Calculated properties

SevenNet-l3i5 (machine-learned potential) gives neutral V_{S} (4-fold site) in tetragonal CuHf₄S₈ (space group I4̄m2) (26-atom cell, from the pure elements) an E_form of 3.8 eV.
PET-OMat-S (machine-learned potential) gives a neutral vanadium-on-ruthenium antisite in tetragonal Ge₃Ru₄V (space group I4/mmm) (32-atom cell, from the pure elements) an E_form of 0.0 eV.
MACE-MPA-0 (machine-learned potential) gives neutral V_{Fe} (14-fold site) in tetragonal Fe₄GaTi₃ (space group P4/mmm) (32-atom cell, from the pure elements) (remark: doubtful: a label or description may not fit the structure that was computed) an E_form of 1.9 eV.
OFR2 gives a neutral As-on-Pd antisite (site 1 of 3) in Ba2Pd4ZnAs3 (space group P-4m2) (30-atom cell, from the pure elements) (remark: doubtful: it includes the strain energy of another functional's geometry) an E_form of 1.1 eV.
GGA-PBEsol predicts that a neutral C interstitial in NiGe2 (space group Fm-3m) (24-atom cell, Ni-rich) has an E_form of 4.1 eV.
GGA-PBEsol predicts that neutral V_{Tc} in rhombohedral Cl₆CsTc (space group R3̄m) (32-atom cell, from the pure elements) has an E_form of 8.0 eV.
r2SCAN+rVV10 gives neutral Hᵢ in tetragonal As₃Ca₂MnNi₄ (space group P4̄m2) (30-atom cell, from the pure elements) (remark: not the ground state; doubtful: it includes the strain energy of another functional's geometry) an E_form of -0.4 eV.
DFT-LDA gives neutral Zrᵢ in rhombohedral NOZr₃ (space group R3̄) (30-atom cell, from the pure elements) (remark: doubtful: it includes the strain energy of another functional's geometry) an E_form of 3.7 eV.
MACE-MPA-0 (machine-learned potential) gives neutral Mg_{La} in hexagonal CuLaMg₄ (space group P6̄2m) (54-atom cell, from the pure elements) an E_form of 1.2 eV.
r²SCAN predicts that neutral Vac_{C} (site 4 of 6) in trigonal C₆NbTa₃V₂ (space group P3m1) (48-atom cell, from the pure elements) (remark: doubtful) has an E_form of 0.4 eV.
DFT-LDA predicts that a neutral K vacancy in KSO4 (space group P-1) (24-atom cell, from the pure elements) (remark: doubtful: it includes the strain energy of another functional's geometry) has an E_form of 5.9 eV.
TM predicts that neutral Cᵢ in tetragonal GeMg₃Pt₁₂ (space group P4/mmm) (32-atom cell, from the pure elements) (remark: doubtful: it includes the strain energy of another functional's geometry) has an E_form of 1.5 eV.
r2SCAN+rVV10 gives neutral Hᵢ in tetragonal AlIr₄La₂Sn₃ (space group P4̄m2) (30-atom cell, from the pure elements) (remark: doubtful: it includes the strain energy of another functional's geometry) an E_form of -0.4 eV.
r2SCAN+SOC gives neutral V_{Mg} in monoclinic MgSSe₃Zn₃ (space group Cm) (32-atom cell, from the pure elements) (remark: doubtful: it includes the strain energy of another functional's geometry) an E_form of 5.4 eV.
GGA-PBEsol predicts that neutral Ga_{P} in orthorhombic AlGaNP (space group Pmn2₁) (32-atom cell, from the pure elements) has an E_form of 2.2 eV.
DFT-LDA predicts that neutral V_{Cu} in monoclinic Cu₂SeSnTe₃Zn (space group Cm) (32-atom cell, from the pure elements) (remark: doubtful: it includes the strain energy of another functional's geometry) has an E_form of 0.5 eV.
r²SCAN gives neutral Cs_{K} in tetragonal CsIn₂KPb₂ (space group P4mm) (24-atom cell, from the pure elements) an E_form of -0.1 eV.
r²SCAN predicts that neutral V_{Sc} in tetragonal CaIn₆Sc (space group P4/mmm) (32-atom cell, from the pure elements) has an E_form of 1.7 eV.
DFT-LDA gives neutral Ge_{Ga} in cubic GaGePt (space group F4̄3m) (24-atom cell, from the pure elements) (remark: doubtful: it includes the strain energy of another functional's geometry) an E_form of 0.3 eV.
r2SCAN+rVV10 gives neutral Ir_{Mo} in orthorhombic Co₄Ir₂MoTa (space group Amm2) (32-atom cell, from the pure elements) (remark: doubtful: it includes the strain energy of another functional's geometry) an E_form of 0.7 eV.
r²SCAN gives neutral Te_{S} (next to 2 Cd and 2 Hg) in monoclinic CdHgSTe (space group Pm) (24-atom cell, from the pure elements) an E_form of 0.3 eV.
r²SCAN gives neutral V_{As} (site 1 of 6) in orthorhombic As₆GaIn₆P (space group Imm2) (28-atom cell, from the pure elements) an E_form of 2.7 eV.
DFT-LDA predicts that neutral As_{Ga} (site 5 of 5) in orthorhombic ordered GaP₀.₁₂₅As₀.₈₇₅ (space group Pmm2) (32-atom cell, from the pure elements) (remark: doubtful: it includes the strain energy of another functional's geometry) has an E_form of 2.1 eV.
r2SCAN+D3(BJ) gives a neutral S vacancy (site 6 of 6) in Cd7HgS6Te2 (space group P3m1) (48-atom cell, from the pure elements) an E_form of 2.4 eV.
PET-MAD-S 1.6 (machine-learned potential) predicts that neutral V_{Sr} in rhombohedral MgS₈Sr₃Y₃ (space group R3̄m) (30-atom cell, from the pure elements) has an E_form of 2.8 eV.
PET-OMat-S (machine-learned potential) predicts that neutral Ta_{In} (next to 6 In and 6 Ta) in hexagonal CInNbTa (space group P6̄m2) (32-atom cell, from the pure elements) has an E_form of 0.5 eV.
PET-OMat-S (machine-learned potential) gives neutral Bᵢ in tetragonal MnPd₉Ti₂ (space group P4/mmm) (48-atom cell, from the pure elements) an E_form of 0.0 eV.
r2SCAN+SOC predicts that neutral Ag_{Pd} in cubic AgPd₂Zn (space group Fm3̄m) (32-atom cell, from the pure elements) has an E_form of 0.8 eV.
SG4 predicts that neutral V_{Pd} (4-fold site) in orthorhombic Pd₃PtSi₄Sr₂ (space group C222) (30-atom cell, from the pure elements) (remark: doubtful: it includes the strain energy of another functional's geometry) has an E_form of 2.1 eV.
HSE gives neutral Bᵢ in hexagonal Fe₃Ge₂Mn₃ (space group P6̄m2) (24-atom cell, from the pure elements) (remark: doubtful: it includes the strain energy of another functional's geometry) an E_form of 1.0 eV.
MACE-MPA-0 (machine-learned potential) predicts that a neutral N interstitial in Ba7Bi3O2 (space group I4/mmm) (24-atom cell, from the pure elements) has an E_form of 0.5 eV.
r2SCAN+D3(BJ)-ATM gives neutral V_{Ba} in tetragonal ordered Ba₀.₈Ca₀.₂F₂ (space group I4/m) (30-atom cell, from the pure elements) an E_form of 14.1 eV.